Calculated properties

Within GW (G0W0@r2SCAN), ordered Ga₀.₄Al₀.₆P [#5] is found to have a computed band gap E_g of 2.3 eV.

The neutral Co self-interstitial in CoPtF₆ [#163] (supercell size: 48 atoms, reference: pure elements) was studied in r2SCAN+rVV10 (remark: doubtful: it includes the strain energy of another functional's geometry), where its defect formation enthalpy ΔH_f equals 0.6 eV.

A (100) film of Ta3Mo (about 9 Å thick ({110} on the underlying cubic axes), with V for the outermost Mo) was studied in HISS, where its work function φ equals 5.1 eV.

Cu₃Ga₃S₄O₂ [#2] was studied in PBEsol, where its orientationally averaged effective hole mass (harmonic average) equals 1.231 m_e.